When rhombohedral InGeTe$_{2}$ (R-3m, rhombohedral) ((0001) biaxial strain, ε = +3%) is calculated with DFT (r2SCAN), the lowest optical phonon at the zone centre (negative if imaginary) is -35.75 cm⁻¹.
When orthorhombic GaO (Immm, orthorhombic) (pressurized to 4 GPa) is calculated with DFT (r2SCAN), the lowest optical phonon at the zone centre (negative if imaginary) is 172.6 cm⁻¹, the mean lattice thermal conductivity at 300 K is 20.54 W/(m K) and the mean lattice thermal conductivity at 300 K with a single isotope of each element is 20.72 W/(m K).